Computed values

At the rev-vdW-DF2 level, the band of the bend of OH bonded to Si (mixed with the Si-O stretch of OH bonded to Si; the lower in wavenumber of 2 such; 2 modes per cell) at the reacting site after the step O-H* + (O)2Hf(C5H5)(NMe2)* → (O)3Hf(C5H5)* + HNMe2 (earlier: HfCp(NMe2)3 binds at O-H and loses NMe2 as HNMe2, then the grafted group loses NMe2 as HNMe2 to another O-H) on amorphous SiO2 with 4.1 OH per nm² (1.5 nm² cell) (remark: such values missed their lab check in r2SCAN+rVV10; one small patch, and a learned potential made the glass; the product may have lower forms) shows a harmonic vibrational frequency (intensity-weighted average) of 856 cm⁻¹.

At the r²SCAN+rVV10 level, a gain peak (mostly the O-H stretch of hydrogen-bonded OH bonded to two Hf; the lower in wavenumber of 2 such) in the infrared difference spectrum (after less before, reacting groups only, field normal to the surface, 20 cm-1 line width) of the step O-H* + Si(nPr)Cl3 → O-Si(nPr)Cl2* + HCl on OH-covered monoclinic HfO2(-111) (2.3 terminal OH nm⁻², 2.3 bridging OH nm⁻²) (1.3 nm² cell) (remark: such values missed their lab check in r2SCAN+rVV10; the product may have lower forms) shows a harmonic frequency of 3266 cm⁻¹.

According to PBEsol at r²SCAN's lattice, a pair made of B replacing Ga and a N interstitial in GaN (charge +1, Cs symmetry, local vibrational mode: the 2nd highest of 8) has a harmonic vibrational frequency of 798 cm⁻¹.

At the rev-vdW-DF2 level, the band of the C-H stretch of CH3 bonded to Al and Ru (the lower in wavenumber of 2 such; one mode per cell) at the reacting site after the step AlMe3 → AlMe2* + Me* on Ru(0001), with a quarter layer of O in hcp hollows (2×2) (1.0 nm² cell) (remark: such values missed their lab check in r2SCAN+rVV10; the product may have lower forms) shows a harmonic frequency of 2784 cm⁻¹.

According to rev-vdW-DF2, the band of the C-H stretch of CH3 bonded to Al and Mo (the lower in wavenumber of 2 such; one mode per cell) at the reacting site after the step AlMe3 → AlMe2* + Me* on bare Mo(110) (1.1 nm² cell) (remark: such values missed their lab check in r2SCAN+rVV10; the product may have lower forms) has a harmonic frequency of 2635 cm⁻¹.